Computed values

We ran SevenNet-0 (machine-learned potential) on Hg_{Zn} in AuCu4Zn4 [I4/mmm, No. 139] (1 of 12 replaced) and found that its substitution energy is 0.76 eV. We ran N12 on neutral Vac_{Ga} (site 3 of 8) in Ga8TeSe5S2 [P1, No. 1] (32-atom host supercell) (remark: doubtful: the moment doesn't fit the electron count, so bands are partly filled on this k-mesh) and found that its net spin magnetization integrated over the cell is 0.778 μ_B and its largest local spin magnetic moment μ_spin is 0.164 μ_B.